DFT results

With HSE06, we obtain for Co<sub>2</sub>WSi<sub>2</sub> in I4/mmm (remark: without LO-TO splitting) an ω<sub>max</sub>(Γ) of 589 cm⁻¹.
With EAM (force field), we obtain for Co<sub>3</sub>Ni in Pmmn (remark: without LO-TO splitting) an ω<sub>max</sub>(Γ) of 318 cm⁻¹.